Calculated properties

crystal  space group  case  functional  remark  result
ScAg2Sb  P4/mmm  niobium incorporated on the scandium sublattice, 1 in 8  HSE06  -  substitutional energy 2.3 eV
Mn6CoPt  P4/mmm  -  PBEsol+DMFT  -  largest long-lived d-shell local moment in the paramagnetic state 1.961 μB; maximum equal-time d-shell moment 2.727 μB
YCu4Al2  I4/mmm  (101) surface, 4.0 Å film  LDA  doubtful: it includes the strain energy of another functional's geometry  surface energy γ 1.8 J/m2
(001)-oriented ScAgTe2 surface  P-421m  13.7 Å film  r²SCAN+D3(BJ)  -  E_vac − E_VBM 5.3 eV
(100)-oriented BaAg2Bi2 surface  P4/nmm  7.4 Å film  optB88-vdW  doubtful: it includes the strain energy of another functional's geometry  surface energy γ 0.6 J/m2
Y2CoMnO6  P21/c  -  r2SCAN  -  net magnetic moment μ 0.6 Bohr magnetons per atom
Ti2Pd5  C2/c  -  r2SCAN  -  DOS within ~0.4 eV of EF 0.670 states/eV per atom
ZrI2  -  Br substituting for I (site 1 of 2) in a sheet, 1 in 24  LDA  -  electron affinity (EA) 4.0 eV
alpha-TeO2  P41212  Bi substituting for Te, 1 in 8  PBEsol  doubtful  cell spin magnetic moment 0.498 μB; maximum local spin moment 0.034 μB
Zr3Co2RhCu3Si6  F222  -  r2SCAN  -  DOS within ~0.4 eV of EF 0.582 states/eV per atom; ΔE_mix vs. I-4m2 ZrRhCuSi2 and I-4m2 ZrCoCuSi2 2.944 meV/atom
(10-11)-oriented YScO3 surface  R-3  18.2 Å film  r²SCAN+D3(BJ)-ATM  -  surface energy γ 2.0 J/m2
Bi4MoWO12  C2  -  PET-OMat-S (machine-learned potential)  -  G_Hill 40.47 GPa; Hill Young's modulus EH 99.75 GPa; ω_max(Γ) of the simulation cell 895.7 cm^-1; ΔE_mix vs. Aea2 Bi2WO6 and Aea2 Bi2MoO6 6.884 meV/atom; Poisson's ratio from the Hill-averaged bulk and shear moduli 0.232; longitudinal sound velocity vl (polycrystalline) 3.728 km/s